Calculated properties

Calculations on the (100) surface of HfNi8 (I4/mmm) (7.6 Å film) with HSE06 yield an electronic DOS in a window of about ±0.2 eV centered on the Fermi energy of 0.238 states/eV per atom, a spin polarization near the Fermi level of -32.78 % and a highest spin magnetic moment among all atomic sites of 0.912 μ_B. With MS-PBEl, we obtain for Ca2LaY (P4mm, no. 99) an electronic DOS in a window of about ±0.2 eV centered on the Fermi energy of 1.422 states/eV per atom and a ⟨vF⟩ of 1.755 10⁵ m/s. Calculations on Fe6CoPt2Ni (110) (P4mm, no. 99) (5.8 Å thin film) with HSEsol yield an electronic DOS in a window of about ±0.2 eV centered on the Fermi energy of 0.306 states/eV per atom and a highest spin magnetic moment among all atomic sites of 3.567 μ_B. Calculations on the (11-20) surface of NiCuAl2 (R3m) (5.5 Å film) with HSE06 (remark: doubtful) yield an electronic DOS in a window of about ±0.2 eV centered on the Fermi energy of 0.314 states/eV per atom. With PBEsol, we obtain for ScHfCo2 (P4/mmm) an electronic DOS in a window of about ±0.2 eV centered on the Fermi energy of 0.564 states/eV per atom, a ⟨vF⟩ of 4.109 10⁵ m/s, a spin polarization near the Fermi level of 15.08 %, a Voigt–Reuss–Hill shear modulus of 68.72 GPa, a polycrystalline Young's modulus (Hill) of 177.2 GPa and an elastic constant C11 of 251.5 GPa. Calculations on Pd6Ag2B (Fm-3m, no. 225) with WC yield an electronic DOS in a window of about ±0.2 eV centered on the Fermi energy of 0.423 states/eV per atom. With PBEsol, we obtain for the (10-10) surface of Ti2TaC2N (P-3m1) (8.0 Å film) an electronic DOS in a window of about ±0.2 eV centered on the Fermi energy of 0.448 states/eV per atom. Calculations on the (100) surface of Ti2IrGe2 (P4/mnc) (9.6 Å film) with PBEsol yield an electronic DOS in a window of about ±0.2 eV centered on the Fermi energy of 0.644 states/eV per atom.